Simulation summary

chalcopyrite AgGaS₂ [I4̄2d, no. 122], Bi_{Ag}, 25% Bi substitution
functional: PBEsol
remark: doubtful
calculated largest energy gap near the Fermi level: 0.639 eV
measured: undoped AgGaS2 (chalcopyrite, I-42d): band gap = 2.64 eV (298 K, direct)